Calculations on hexagonal Ni3Pd3GeSi2 (space group P-6) with WC yield a density of states N(E) averaged over approximately E_F ± 0.4 eV of 0.254 states/eV per atom. Calculations on trigonal ordered Hf0.75Zr0.25Mn2 (space group P3m1) with r²SCAN (remark: doubtful: it includes the strain energy of another functional's geometry) yield an energy of mixing ΔE_mix (reference states: ZrMn2 and HfMn2, both in space group P63/mmc) of 21.53 meV atom⁻¹.